Experiment gives undoped AlP (phase not stated) a band gap of 2.5 eV (indirect, at low temperature). With DFT-PBEsol, we obtain for a substitutional tin impurity at the aluminum site in wurtzite AlP [P63mc] (x_Sn = 25%) a calculated widest DOS gap near the Fermi level EF of 0.806 eV and a calculated energy gap between occupied and unoccupied states of 0.000 eV.
Calculations on MgO2Zn [P-6m2] with DFT-r2SCAN yield an a-axis length of 3.472 Å and a lattice constant c of 4.276 Å.
Calculations on Pb4Te3S [Pm-3m] with DFT-PBEsol yield a maximum zone-centre phonon frequency ω_max of the modelled cell of 93.60 cm^-1.
With rSCAN, we obtain for a (100)-oriented SiTeZr surface [P4/nmm] (film 9.2 angstroms in thickness) (remark: doubtful: it includes the strain energy of another functional's geometry) a surface energy γ of 1.49 J m-2.
In the lab, Co (Fm-3m) shows a saturation moment per atom of 1.7 μB (close-packed cubic). With WC, we obtain for β-Co a net magnetic moment μ of 1.60 μB/atom.
Calculations on FeB4 [Pnnm] with DFT-PBE (remark: doubtful) yield a DOS near EF (about ±0.4 eV) of 0.321 states/eV per atom.
With r2SCAN+rVV10, we obtain for Ni substituting for Pd (site 2 of 3) in Y3Pd4 [R-3] (1 in 16) an energy of substitution of 1.27 eV.
With DFT-r2SCAN, we obtain for beta-NaFeO2-type MgN2Si (remark: doubtful: it includes the strain energy of another functional's geometry) a ΔHf of -1.42 eV atom⁻¹.
Calculations on Ge9P2Si25 [Cm] (middle one of the dopant pairs) with DFT-r2SCAN yield a calculated widest DOS gap near the Fermi level EF of 0.238 eV and a calculated energy gap between occupied and unoccupied states of 0.000 eV.
Calculations on a (11-20)-oriented OPYZn surface [R-3m] (film 5.8 angstroms in thickness) with MACE-MPA-0 (machine-learned potential) yield a surface energy γ of 0.95 J m-2.
With rev-vdW-DF2, we obtain for an atomically thin sheet of 2H-Te2W (4L) a ⟨dNN⟩ of 2.733 Å, a distance between the outermost atomic planes of 24.86 Å and an average layer spacing d_avg of 7.077 Å.
Calculations on a (010)-oriented O6Pb2TiZr surface [Amm2] (film 12.0 angstroms in thickness) with DFT (LDA) (remark: doubtful: it includes the strain energy of another functional's geometry) yield a surface energy γ of 0.96 J m-2.
With DFT-r2SCAN, we obtain for TiNbC2 [P4/mmm] a cell volume per atom of 10.7 Å³/atom.
Calculations on a film with its surfaces parallel to the (0001) planes of Al2O3 (ca. 9 Å thick, outermost aluminum exchanged for gallium) with optB88-vdW yield an E_vac − E_CBM of 2.64 eV.
With DFT-r2SCAN, we obtain for BInSb2 [P-4m2] an a-axis length of 4.094 Å and a lattice constant c of 6.194 Å.
With PET-MAD-S 1.6 (machine-learned potential), we obtain for a neutral missing magnesium atom in B2 AuMg [Pm-3m] (Mg-rich limit, 32-atom supercell) a formation energy of 1.75 eV.
With RPBE, we obtain for a (100)-oriented Li2Sn5 surface [P4/mbm] (film 5.1 angstroms in thickness) a DOS near EF (about ±0.2 eV) of 0.430 states/eV per atom.
Calculations on a substitutional selenium impurity at the iodine site in F4IK [Fmmm] (1 of 4 replaced) with PBE0@PBE (remark: doubtful) yield a calculated widest DOS gap near the Fermi level EF of 3.313 eV.
Calculations on Hf3VO8 [C222] with DFT (LDA) yield a maximum local spin moment of 0.927 Bohr magnetons.
Calculations on a (110)-oriented InN3ScY surface [I4mm] (film 9.3 angstroms in thickness) with DFT-PBEsol yield an E_vac − E_CBM of 2.85 eV.
As measured, O2Zr (monoclinic, P21/c) has a mean surface energy of 3.4 J/m² (surface enthalpy, anhydrous surface, averaged over facets, calorimetry on nanoparticles). With rigid-ion Morse (force field), we obtain for a (010) slab of baddeleyite (O2Zr) (film 5.2 angstroms in thickness) a surface energy γ of 3.77 J m-2.
With PET-MAD-S 1.6 (machine-learned potential), we obtain for a (110)-oriented CN4Ta2V3 surface [I4/mmm] (film 6.3 angstroms in thickness) a surface energy γ of 1.11 J m-2.
Calculations on a film with its surfaces parallel to the (110) planes of MnPtSb (ca. 11 Å thick, outermost manganese exchanged for rhenium) with DFT-PBEsol yield an electron work function of 4.83 eV.
With r2SCAN+rVV10, we obtain for Sn2S3Se [C2/m] a calculated widest DOS gap near the Fermi level EF of 1.082 eV and a calculated energy gap between occupied and unoccupied states of 1.082 eV.
With PET-OMat-S (machine-learned potential), we obtain for a neutral missing germanium atom in scheelite GeHfO4 (24-site supercell, all Δμ = 0 relative to the elemental phases) a formation energy of 10.44 eV.
With DFT-PBEsol, we obtain for a (010)-oriented Mo2Si8TaW surface [Cmm2] (film 3.9 angstroms in thickness) a surface energy γ of 2.53 J m-2.
Calculations on Al2As3In4P3 [Cm] with DFT (LDA) yield a calculated E_gap of 0.45 eV.
Calculations on AuNa3O [Pm-3m] with BLYP+D3(BJ) yield a hole eff. mass (directional harmonic avg.) of 0.605 m_0.
Calculations on a neutral missing silicon atom (next to 3 Nb, 9 Si and 2 Zr) in Nb2Si8TaZr [C222] (36-atom simulation cell) with rev-vdW-DF2 yield a DOS near EF (about ±0.4 eV) of 0.323 states/eV per atom.
Calculations on MoSi6W2 [C222] with HSE03 yield a calculated Eg^dir of 0.876 eV.
Calculations on a substitutional silicon impurity at the arsenic site in AsCdGeP [R3m] (1 of 7 replaced) with DFT-PBEsol yield an energy of substitution of 0.87 eV.
With DFT-PBEsol, we obtain for a neutral Ru-on-Sc antisite in ScRu [R-3m] (under +2% of biaxial strain in the (111) plane, 32-atom cell) a DOS near EF (about ±0.4 eV) of 0.823 states/eV per atom.